Calculated properties

At the transition-state theory on rev-vdW-DF2//r2SCAN+rVV10 level, the ligand transfer F* + AlCl(CH3)2 → Cl* + AlF(CH3)2, which hands Cl to a top Ga atom (originally bonded to 3 F and 2 O) on fluorinated β-Ga2O3(010) with 11.6 F/nm² (surface unit cell of 1.37 nm²) (remark: r2SCAN+rVV10 missed its lab check on barriers; a higher saddle may lie on the way; a lower path may exist; the products lie above the transition state; the surface is metastable, as it has a lower form) shows a log10 k_ads→TS (s⁻¹) at 150 °C, adsorbed state as reactant of 8.6, a log10 k_ads→TS (s⁻¹) at 250 °C, adsorbed state as reactant of 9.5 and a log10 k_ads→TS (s⁻¹) at 350 °C, adsorbed state as reactant of 10.1.
According to ωB97M-V/SMD//B3LYP-D4 with no outer waters and a literature proton hydration energy, the aqueous equilibrium [Ge(HO2)(OH)3(H2O)] ⇌ [Ge(HO2)(OH)4]⁻ + H⁺ (ligand, in any protonation state: peroxide) (remark: this method missed its lab check; the method's mean absolute error on like measurements is 4.1 log units) has an ionisation constant pKa at 25 °C of 2.3 and a standard Gibbs free energy of reaction at 25 °C of 13.1 kJ/mol.
According to r2SCAN meta-GGA, the asymmetric 43.2° grain boundary (5 -8 4)/(-10 -2 1) (Σ35) in bcc Mo has a maximum interstitial hole radius, hole centre to nearest atom centre of 2.15 angstrom.
At the scalar-relativistic CCSD(T) level, a neutral Si atom interacting with a neutral Cr atom in vacuum (lowest state identified, atoms colliding head-on, vs. initial relative kinetic energy) (remark: not checked against measurements; less sure, as one determinant describes the pair poorly) shows a distance of closest approach r_0 at E = 300 eV of 0.675 angstrom.